According to ωB97X-D3(BJ), gaseous SbCl2(OSiMe3)⁻ (doublet, anion of: dichloro(trimethylsiloxo)antimony) has a q$_{Hirshfeld}$(Sb) of 0.28 e, a partial charge per Cl atom (Hirshfeld) of -0.44 e, a Hirshfeld charge of the trimethylsilanolate ligand of -0.40 e, a Hirshfeld N$_{α}$ − N$_{β}$ for the Sb atom of 0.80, a Hirshfeld spin on each Cl of 0.06 and a trimethylsiloxo-ligand Hirshfeld spin population of 0.09.
At the ωB97X-D3(BJ) level, gaseous Sb(tBu)Cl2 (name: (tert-butyl)dichloroantimony) shows a q$_{Hirshfeld}$(Sb) of 0.41 e, a Hirshfeld charge of the tBu ligand of -0.03 e and a partial charge per Cl atom (Hirshfeld) of -0.19 e.